Computed values

r2SCAN+D3(BJ)-ATM+SOC predicts that the (001) surface plane of Sc5Sb4S [I4/mmm, no. 139] (14.2 Å thick) has a computed band gap of 0.0 eV.
BLYP predicts that the (110) surface of BaMg3La2 [P4/mmm] (11.3 Å film) has a computed band gap of 0.0 eV.
HSE predicts that ScPd2In2 [P-3m1, no. 164] has a computed band gap of 0.0 eV.
TM predicts that V2GaC [R3m, no. 160] has a computed band gap of 0.0 eV.
WC predicts that CsKTe [P4/nmm, no. 129] has a computed band gap of 1.9 eV.
rVV10 gives In2Te3 [C2/m] a computed band gap of 0.2 eV. Experiment gives In2Te3 (F-43m) a band gap of 1.04 eV (298 K, indirect).
HSE12 predicts that the (11-20) surface plane of FeCo4Ni [P3m1, no. 156] (4.9 Å thick) has a computed band gap of 0.0 eV.
HSE predicts that the (100) surface plane of Nb2S [C2/m, no. 12] (6.8 Å thick) has a computed band gap of 0.0 eV.
HISS predicts that the (010) surface plane of Cs2WO2F4 [C2/m, no. 12] (12.3 Å thick) has a computed band gap of 5.0 eV.
r²SCAN predicts that In2SnTeO8 [Cmmm, no. 65] has a computed band gap of 1.4 eV.
HSE predicts that the (110) surface of Ag13In2 [P-1] (7.8 Å film) has a computed band gap of 0.0 eV.
rVV10 predicts that a two-dimensional crystal of SbSeCl [P3m1, no. 156] (layer number N = 1) has a computed band gap of 1.3 eV.
HSE gives MgAgInSe2S [Cm] a computed band gap of 1.2 eV.
HSE gives the (010) surface plane of Gd2Si2O7 [P21/c, no. 14] (16.5 Å thick) a computed band gap of 5.5 eV.
HSE gives BaCaBiBr [R-3m, no. 166] a computed band gap of 2.4 eV.
GGA-PBEsol predicts that the (100) surface of LaNiBN [P4/nmm] (5.6 Å film) has a computed band gap of 0.0 eV. In experiments on bulk LaNiBN (P4/nmm), the band gap is 0 eV (a metal, no gap).
DFT-LDA gives Li2ZnGeO4 [Pmn21, no. 31] a computed band gap of 3.2 eV.
HISS predicts that the (100) surface plane of VW8 [I4/mmm, no. 139] (18.8 Å thick) has a computed band gap of 0.0 eV.
GGA-PBEsol predicts that Mn8Co10NiPd [I4/mmm, no. 139] has a computed band gap of 0.0 eV.
r2SCAN-L predicts that the (110) surface of Ru2RhAl3 [P4/mmm] (8.4 Å film) has a computed band gap of 0.0 eV.
HSE gives the (110) surface plane of Sc3GaO [Cmcm, no. 63] (9.5 Å thick) a computed band gap of 0.0 eV.
HSE predicts that a (10-10) thin film of Sr2Cu3Al6 (thickness ≈ 13 Å, indices referred to the ordered cell, Ag substituted for the outermost Cu) has a computed band gap of 0.0 eV.
GW (G0W0@HSE06) gives Ag2HgSI2 [Cmc21, no. 36] a computed band gap of 2.9 eV.
HSE06+D3(BJ) gives a two-dimensional crystal of SbSe2 [R-3m, no. 166] (thickness of 4 layers) a computed band gap of 0.0 eV.